crystal & symmetry & case & functional & remark & result \\
\hline
CuAu-ordered GaAlAs₂ & - & Tiᵢ center, ordered alloy & r2SCAN with HSE06 band edges & a lower state may be missing; a further charge may be stable & highest stable defect charge state 2 e; lowest value of q among the stable charge states 0.00 e \\
3C-silicon carbide & F4̄3m & P_C center & r2SCAN with HSE06 band edges & a further charge may be stable; this method missed its lab check & highest stable defect charge state 1 e; lowest value of q among the stable charge states 0.00 e \\
beta-Si3N4 & P63/m & P on Si's site & DD-RSH-CAM & this method missed its lab check & highest stable defect charge state 1 e; lowest value of q among the stable charge states -3 e \\
arsenic triselenide & C2/m & Bᵢ center & r2SCAN+rVV10 with HSE06 band edges & a charge may not be stable; a lower state may be missing; this method missed its lab check & highest stable defect charge state 3 e; lowest value of q among the stable charge states -3 e \\
In₄AsP₃ & P4̄3m & C_P center, ordered alloy & DD-RSH-CAM & this method missed its lab check & highest stable defect charge state 0.00 e; lowest value of q among the stable charge states -1 e \\
wurtzite CdSe & P63mc & Zr on Cd's site & DD-RSH-CAM & a further charge may be stable & highest stable defect charge state 2 e; lowest value of q among the stable charge states 0.00 e \\
wurtzite zinc oxide & - & N_O center & HSE & not checked against measurements & highest stable defect charge state 1 e; lowest value of q among the stable charge states -1 e \\
ζ-niobium pentoxide & - & F_O center, 8f position, CN = 2 (Nb), average neighbour distance 1.94 Å & r2SCAN with HSE06 band edges & a further charge may be stable; this method missed its lab check & highest stable defect charge state 1 e; lowest value of q among the stable charge states 0.00 e \\
YAl₃N₄ & Cm & Sn_Y center, ordered alloy & HSE & a lower state may be missing; a further charge may be stable; this method missed its lab check & highest stable defect charge state 1 e; lowest value of q among the stable charge states 0.00 e \\
rutile GeO2 & P42/mnm & interstitial As & DD-RSH-CAM & a lower state may be missing; the guest may have taken a host atom's site; this method missed its lab check & highest stable defect charge state 5 e \\
2H-molybdenum disulfide & - & F_S center & r2SCAN+rVV10 with HSE06 band edges & this method missed its lab check & highest stable defect charge state 1 e \\
rhombohedral indium monoselenide & - & Moᵢ center & DD-RSH-CAM & a lower state may be missing; a charge may not be stable; a further charge may be stable; this method missed its lab check & highest stable defect charge state 3 e \\
zinc blende GeSi & - & K_Ge center & r2SCAN with HSE06 band edges & a further charge may be stable & highest stable defect charge state 0.00 e; lowest value of q among the stable charge states -1 e \\
tungsten trioxide & P2₁/c & Bᵢ center & r2SCAN with HSE06 band edges & a lower state may be missing; a further charge may be stable & highest stable defect charge state 3 e; lowest value of q among the stable charge states 1 e \\
zinc-blende GaP & F-43m & B on P's site & r2SCAN with HSE06 band edges & a further charge may be stable & highest stable defect charge state 0.00 e; lowest value of q among the stable charge states -2 e \\
substitutional Si on the Se site in freestanding 2H-WSe₂ monolayer & - & - & dielectric-dependent range-separated hybrid r2SCAN & - & most positive thermodynamically stable charge 0.00 e; smallest stable q (signed) -1 e \\
aluminum antimonide & F4̄3m & Mgᵢ center & DD-RSH-CAM & a lower state may be missing; a further charge may be stable; this method missed its lab check & highest stable defect charge state 2 e \\
GeSi₃ & P4̄m2 & Li_Ge center, ordered alloy & r2SCAN with HSE06 band edges & a further charge may be stable; this method missed its lab check & highest stable defect charge state 0.00 e \\
YAG (YAG) & Ia3̄d & Na_Al center, 16a site, CN = 6 (O), d_avg = 1.92 Å & r2SCAN with HSE06 band edges & a further charge may be stable & highest stable defect charge state 0.00 e \\
cubic aluminum arsenide & - & Zn_Al center & HSE & a further charge may be stable; not checked against measurements & highest stable defect charge state 0.00 e; lowest value of q among the stable charge states -1 e \\
monoclinic zirconia & - & Nᵢ center & DD-RSH-CAM & a lower state may be missing; a further charge may be stable; this method missed its lab check & highest stable defect charge state 3 e \\
cubic SrTiO3 & Pm-3m & Ta on Sr's site & r2SCAN with HSE06 band edges & a further charge may be stable & highest stable defect charge state 3 e; lowest value of q among the stable charge states 0.00 e \\
2H-tungsten disulfide & - & Re_W center & HSE & - & highest stable defect charge state 1 e; lowest value of q among the stable charge states -1 e \\
anatase titanium dioxide & I4₁/amd & Sb_Ti center & r2SCAN with HSE06 band edges & this method missed its lab check & highest stable defect charge state 1 e; lowest value of q among the stable charge states 0.00 e \\
indium antimonide-I & - & Mo_In center & r2SCAN+rVV10 with HSE06 band edges & a further charge may be stable; this method missed its lab check & highest stable defect charge state 1 e; lowest value of q among the stable charge states 0.00 e \\
B-Ta2O5 & C2/c & interstitial Cr & HSE & a lower state may be missing; a further charge may be stable; a charge may not be stable; the carriers may be the host's own; this method missed its lab check & highest stable defect charge state 6 e \\
cubic indium phosphide & F4̄3m & Ti_In center & HSE & this method missed its lab check & highest stable defect charge state 1 e; lowest value of q among the stable charge states 0.00 e \\
GaAl₇N₈ & Cm & Ti_Ga center, ordered alloy & HSE & this method missed its lab check & highest stable defect charge state 1 e; lowest value of q among the stable charge states -1 e \\
monoclinic HfO2 & P21/c & interstitial P & HSE & a lower state may be missing; this method missed its lab check & highest stable defect charge state 5 e; lowest value of q among the stable charge states -3 e \\
magnesium aluminate spinel & Fd3̄m & In_Mg center & HSE & this method missed its lab check & highest stable defect charge state 1 e; lowest value of q among the stable charge states -1 e \\
2H-molybdenum ditelluride & P6₃/mmc & Ge_Te center & r2SCAN+rVV10 with HSE06 band edges & - & highest stable defect charge state 0.00 e \\
ZnTe & F-43m & Al on Zn's site & HSE & a charge may not be stable; a further charge may be stable; this method missed its lab check & highest stable defect charge state 1 e; lowest value of q among the stable charge states -1 e \\